DFT results

cubic Ir (iridium) [Fm-3m], Br interstitial defect, P_Br2 = 1 bar, solid solution only, compounds not considered / PBEsol on rescaled r2SCAN geometries (remark: not checked against measurements; the small cell strains the interstitial, raising its energy) / log₁₀ ceq (dissolved Br atoms per host atom, T = 100 °C) -153.9 / log₁₀ ceq (dissolved Br atoms per host atom, T = 400 °C) -87.7 / log₁₀ ceq (dissolved Br atoms per host atom, T = 800 °C) -56.9
cubic NiAl (nickel monoaluminide) [Pm-3m], Br interstitial defect, P_Br2 = 1 bar, solid solution only, compounds not considered / PBEsol on rescaled r2SCAN geometries (remark: not checked against measurements; the small cell strains the interstitial, raising its energy) / log₁₀ ceq (dissolved Br atoms per host atom, T = 100 °C) -99.1 / log₁₀ ceq (dissolved Br atoms per host atom, T = 400 °C) -56.9 / log₁₀ ceq (dissolved Br atoms per host atom, T = 800 °C) -37.2
tetragonal CuAl2 (copper dialuminide) [I4/mcm], Br interstitial defect, P_Br2 = 1 bar, solid solution only, compounds not considered / PBEsol on rescaled r2SCAN geometries (remark: not checked against measurements; the small cell strains the interstitial, raising its energy) / log₁₀ ceq (dissolved Br atoms per host atom, T = 100 °C) -36.9 / log₁₀ ceq (dissolved Br atoms per host atom, T = 400 °C) -22.7 / log₁₀ ceq (dissolved Br atoms per host atom, T = 800 °C) -16.1
cubic Mo (molybdenum) [Im-3m], Br interstitial defect, in 1 bar HBr + 1 bar H2, provided no compound precipitates / PBEsol on rescaled r2SCAN geometries (remark: not checked against measurements; the small cell strains the interstitial, raising its energy) / log₁₀ ceq (dissolved Br atoms per host atom, T = 100 °C) -120.7 / log₁₀ ceq (dissolved Br atoms per host atom, T = 400 °C) -68.9 / log₁₀ ceq (dissolved Br atoms per host atom, T = 800 °C) -44.8